Simulation summary

compound	symmetry	case	functional	remark	result
C7BrF4N	No. 33	at 3 gigapascals	HSE06+D3	-	longest distance from Br to its first shell of neighbours 1.845 Å; change in volume -15.76 %
Li2IrBr2Cl4	P-1	+2% biaxial strain in the (001) plane	r2SCAN+D3(BJ)	-	longest distance from Br to its first shell of neighbours 2.767 Å; strain normal to the (001) plane -1.134 %
TiBr2Cl	Amm2	+0.5% biaxial strain in the (100) plane	HSE06+D3	-	longest distance from Br to its first shell of neighbours 2.596 Å; strain normal to the (100) plane -0.044 %
C7H7BrN2S	No. 2	at 1 gigapascals	HSE06+D3	-	longest distance from Br to its first shell of neighbours 1.885 Å; change in volume -7.502 %
C20H28Br2O4	No. 14	at 4 gigapascals	HSE06+D3	-	longest distance from Br to its first shell of neighbours 1.857 Å; change in volume -17.80 %
C10H6Br2AgI4N2	No. 2	at 3 gigapascals	r2SCAN+D3(BJ)	-	longest distance from Br to its first shell of neighbours 2.642 Å; change in volume -15.04 %
Ag2WBr6	No. 148	biaxially strained by -0.75% in the (0001) plane	r2SCAN+rVV10	doubtful: two programs disagree under rev-vdW-DF2	longest distance from Br to its first shell of neighbours 3.077 Å
WCl3Br	No. 12	at 0.5 gigapascals	r2SCAN+D3(BJ)	-	longest distance from Br to its first shell of neighbours 2.652 Å; change in volume -2.524 %